Simulation summary

We ran B3LYP-D4/C-PCM on the second transition state in the aqueous oxidation of the Si-Si bond of SiF3-Si(SiH3)(GeH3)2 (a cluster model of SiGe) by HO2⁻ (3 further explicit waters, etchant at 1 mol/L, multistep oxidation; at this point: Si-O forms, Si-Si breaks, O-O breaks and H transfer) and found that its Si-Si distance (bond to the leaving group) is 2.483 Å and its magnitude of the imaginary frequency is 436 cm-1. We ran B3LYP-D4/C-PCM on the second transition state in the aqueous oxidation of the Si-Si bond of SiH(SiH3)(OH)-SiH3 (a cluster model of silicon) by H2O2 with HCl (3 further explicit waters, etchant at 1 mol/L, its parts already together, multistep oxidation; at this point: 2 Si-O bonds form, Si-Si breaks, O-O breaks and H transfer) and found that its Si-Si distance (bond to the leaving group) is 2.415 Å, its magnitude of the imaginary frequency is 449 cm-1, its Si-O distance (forming bond) is 2.853 Å and its angle between the forming bond and the bond to the leaving group is 106 degrees.